Simulation summary

## Al4Cu2Co (010) surface (No. 8), 4.1 Å thick
HSE06 results
remark: doubtful
work function: 4.3 eV